When the reaction [C2H3O2]* + HfI4 → I* + [C2H3O2]HfI3 at a full inhibitor layer of acetic acid (bound by AcOH + OH* → C2H3O2* + H2O; 3.4 per nm²) on amorphous SiO2 surface bearing 4.1 OH groups per nm² (slab cell with a surface area of 1.45 nm²) is calculated with r²SCAN+rVV10 (remark: one patch of a glass that a learned potential made; the slab has a lower form), the atoms-in-molecules (AIM) charge of the reacting Si atom at the transition state is 3.08 e, the atoms-in-molecules (AIM) charge of the reacting O atom at the transition state is -1.32 e, the atoms-in-molecules (AIM) charge of the reacting Hf atom at the transition state is 2.21 e and the atoms-in-molecules (AIM) charge of the reacting I atom at the transition state is -0.47 e.